{"formula": "bare TiN(100) slab", "case": "reaction [C4H9S]* + MoO2Cl2 → Cl* + [C4H9S]MoO2Cl at a full inhibitor layer of butanethiol (bound by BuSH → C4H9S* + ½ H2; 5.6 per nm²), 1.78 nm² cell, gas at 10 Pa", "xc": "transition-state theory on optB88-vdW//r2SCAN+rVV10", "remark": "not checked against measurements; from a constrained structure, not a true saddle; other bonds change too; the reference layer relaxed to a lower form; the top may be a constrained point on the way into the layer; with estimated vibrations", "log10 of the net rate per site in s⁻¹, ignoring competing reactions (250 °C)": -11.8, "log10 of the net rate per site in s⁻¹, ignoring competing reactions (400 °C)": -9.3, "log10 of the net rate per site in s⁻¹, ignoring competing reactions (550 °C)": -7.6}
{"formula": "amorphous HfO2 with 6.7 OH/nm²", "case": "reaction O-H* + HfCp(NMe2)3 → O-Hf(C5H5)(NMe2)2* + HNMe2 (HfCp(NMe2)3 = (cyclopentadienyl)tris(dimethylamido)hafnium) at a full inhibitor layer of 1-octanethiol (bound by OctSH + OH* → C8H17S* + H2O; 4.2 per nm²), 1.19 nm² cell, gas at 10 Pa", "xc": "transition-state theory on rev-vdW-DF2//r2SCAN+rVV10", "remark": "not checked against measurements; from a constrained structure, not a true saddle; one patch of a glass that a learned potential made; with estimated vibrations", "log10 of the rate constant of the reaction from the adsorbed state in s⁻¹ (250 °C)": -117.3}
{"formula": "OCH3-terminated α-cristobalite SiO2(101) (4.9 OCH3/nm²)", "case": "tricarbonyl(trimethylenemethane)ruthenium adsorbed, 1.63 nm² cell", "xc": "transition-state theory on HSE06-D3(BJ)//r2SCAN+rVV10", "remark": "not checked against measurements", "Arrhenius activation energy of molecular desorption (250 °C) [eV]": 0.40, "log10 of the rate constant of molecular desorption in s⁻¹ (150 °C)": 12.0, "log10 of the rate constant of molecular desorption in s⁻¹ (250 °C)": 13.0}
{"formula": "clean (111) surface of platinum", "case": "reaction Ru(acac)2(CO)2 → Ru(acac)2(CO)* + CO* (Ru(acac)2(CO)2 = bis(acetylacetonato)dicarbonylruthenium), 1.67 nm² cell", "xc": "RPBE//r2SCAN+rVV10", "remark": "not checked against measurements; its electronic state is in doubt", "reaction energy (from the separated reactants to the adsorbed products) [eV]": 0.62}
{"formula": "model of the native oxide film on cobalt, wurtzite CoO(0001) with bridging OH at a surface density of 5.7 nm⁻²", "case": "reaction HfCl4 → HfCl3* + Cl* at a full inhibitor layer of butylphosphonic acid (bound by BuPO3H2 → PC4H10O3* + H*; 2.8 per nm²), 1.40 nm² cell, gas at 10 Pa", "xc": "transition-state theory on HSE06-D3(BJ)//r2SCAN+rVV10", "remark": "not checked against measurements; a higher saddle may lie on the way; from a constrained structure, not a true saddle; other bonds change too; the product can fall back, so it assumes a further step that takes 1 s; with estimated vibrations", "log10 of the net rate per site in s⁻¹, ignoring competing reactions (150 °C)": 2.7, "log10 of the net rate per site in s⁻¹, ignoring competing reactions (250 °C)": 2.5, "log10 of the net rate per site in s⁻¹, ignoring competing reactions (350 °C)": 1.1}
{"formula": "clean (0001) surface of cobalt", "case": "reaction Ru(tmm)(CO)3 → Ru(tmm)(CO)2* + CO* (Ru(tmm)(CO)3 = tricarbonyl(trimethylenemethane)ruthenium) at a full inhibitor layer of 3-hexyne (bound by hexyne → C6H9* + ½ H2; 3.4 per nm²), 1.47 nm² cell, gas at 10 Pa", "xc": "transition-state theory on optB88-vdW//r2SCAN+rVV10", "remark": "not checked against measurements; from a constrained structure, not a true saddle; the top is only an upper limit; the top may be a constrained point on the way into the layer; with estimated vibrations", "log10 of the rate constant of the reaction from the adsorbed state in s⁻¹ (250 °C)": -9.5}
{"formula": "amorphous Al2O3 with 7.2 OH/nm²", "case": "reaction O-H* + Ru(acac)2(CO)2 → O-Ru(acac)(CO)2* + Hacac (Ru(acac)2(CO)2 = bis(acetylacetonato)dicarbonylruthenium), 2.22 nm² cell", "xc": "r2SCAN+rVV10", "remark": "this method missed its lab check on barriers; one patch of a glass that a learned potential made; the slab has a lower form", "activation barrier (from the adsorbed state) [eV]": 1.73, "transition-state energy (relative to the separated reactants) [eV]": 0.25}
{"formula": "clean (111) surface of copper", "case": "reaction HfCl4 → HfCl3* + Cl* at a full inhibitor layer of thiophene (bound by thiophene → C4H3S* + ½ H2; 4.7 per nm²), less one molecule per cell,, 1.48 nm² cell, gas at 10 Pa", "xc": "transition-state theory on rev-vdW-DF2//r2SCAN+rVV10", "remark": "not checked against measurements; an unconfirmed saddle; the inhibitors move aside, over an unknown barrier; with estimated vibrations", "Arrhenius activation energy of the reaction from the adsorbed state (250 °C) [eV]": 0.18, "log10 of the rate constant of the reaction from the adsorbed state in s⁻¹ (250 °C)": 11.4, "log10 of the reverse rate constant in s⁻¹ (250 °C)": 11.9, "log10 of the forward rate per site in s⁻¹, ignoring the reverse reaction (250 °C)": 1.0}
{"formula": "clean (110) surface of tungsten", "case": "reaction WF6 → WF5* + F* at a full inhibitor layer of acetylacetone (enol) (bound by Hacac → C5H7O2* + ½ H2; 2.7 per nm²), 1.48 nm² cell, gas at 10 Pa", "xc": "transition-state theory on r2SCAN+rVV10", "remark": "not checked against measurements; the adsorbed precursor is ionized, so this holds only at about one per cell; the inhibitors move aside, over an unknown barrier; the product can fall back, so it assumes a further step that takes 1 s; the top may be a constrained point on the way into the layer; with estimated vibrations", "log10 of the net rate per site in s⁻¹, ignoring competing reactions (250 °C)": -15.2, "log10 of the net rate per site in s⁻¹, ignoring competing reactions (400 °C)": -14.7, "log10 of the net rate per site in s⁻¹, ignoring competing reactions (550 °C)": -14.3}
{"formula": "H-terminated Si0.5Ge0.5(100)-(2×1) (one H per dimer atom)", "case": "reaction Si-H* + Hf(NMe2)4 → Si-NMe2* + HfH(NMe2)3 (Hf(NMe2)4 = tetrakis(dimethylamido)hafnium), 1.22 nm² cell, gas at 10 Pa", "xc": "transition-state theory on HSE06-D3(BJ)//r2SCAN+rVV10", "remark": "r2SCAN+rVV10 missed its lab check on sticking probabilities; an approximate top, which may be no true saddle; one random arrangement of the alloy; with estimated vibrations", "log10 of the net rate per site in s⁻¹, ignoring competing reactions (150 °C)": -3.8, "log10 of the net rate per site in s⁻¹, ignoring competing reactions (250 °C)": -3.8, "log10 of the net rate per site in s⁻¹, ignoring competing reactions (350 °C)": -3.8, "log10 of the net rate per site in s⁻¹, ignoring competing reactions (450 °C)": -3.7}
{"formula": "Ru(0001) + (2×2)-O_hcp at θ = 1/4", "case": "MoCl5 adsorbed on a full inhibitor layer of (dimethylamino)trimethylsilane (bound by SiMe3(NMe2) → SiC3H9* + C2H6N*; 1.1 per nm²), 1.76 nm² cell, gas at 10 Pa", "xc": "transition-state theory on r2SCAN+rVV10", "remark": "not checked against measurements; the inhibitors move aside, over an unknown barrier; with estimated vibrations", "log10 of the equilibrium fractional coverage by the intact molecule, ignoring reactions (400 °C)": 0.0}
{"formula": "amorphous TiO2 with 4.1 OH/nm²", "case": "reaction O-[C5H13O2Si]* + HfCl4 → O-HfCl3* + [C5H13O2Si]Cl* at a full inhibitor layer of trimethoxy(propyl)silane (bound by Si(nPr)(OMe)3 + H* → SiC5H13O2* + CH4O; 2.0 per nm²), 1.46 nm² cell, gas at 10 Pa", "xc": "transition-state theory on r2SCAN+rVV10", "remark": "not checked against measurements; from a constrained structure, not a true saddle; one patch of a glass that a learned potential made; the top may be a constrained point on the way into the layer; with estimated vibrations", "log10 of the prefactor of the reaction from the adsorbed state in s⁻¹ (250 °C)": 13.4, "log10 of the rate constant of the reaction from the adsorbed state in s⁻¹ (250 °C)": 2.4}